RPBE on rescaled r2SCAN geometries predicts that a freestanding 0.61 nm (110) film of NiAl in Pm$\bar{3}$m, No. 221 (3 atomic layers, with 8.6 N atoms/nm² adsorbed in an ordered layer on the top face) (remark: not checked against measurements) has a nitrogen adsorption energy ΔE$_{ads}$ per adatom (referenced to ½ N$_{2}$, negative if favorable, without zero-point correction) of 0.62 eV.
transition-state theory on optB88-vdW//r2SCAN+rVV10 predicts that the reaction HfCp2Me2 → C12H15Hf* + H* (by C-H scission; HfCp2Me2 = bis(cyclopentadienyl)dimethylhafnium) on clean copper (111) surface (0.88 nm² cell, gas at 10 Pa) (remark: r2SCAN+rVV10 missed its lab check on sticking probabilities; with estimated vibrations) has an activation energy for reaction out of the adsorbed state from the Arrhenius equation at 250 °C of 1.33 eV, a log10(k/s⁻¹) from the adsorbed state at 250 °C of -1.3, a log10 of the backward rate constant (s⁻¹) at 250 °C of 4.1 and a log10 of the reactive sticking probability at 250 °C of -10.9.